Task: estimate the DFT-PBEsol result for InAl3P4 (P-43m).
Answer: static dielectric constant 11.3

Q: What does DFT-PBE give for orthorhombic perovskite barium metatitanate (under uniaxial strain of +2% in the [010] direction)?
A: The static dielectric constant is 58.6.
In the lab, unstrained BaTiO3 (orthorhombic, Amm2) shows a static permittivity of 800 (213 to 268 K, approximate, below 1e8 Hz).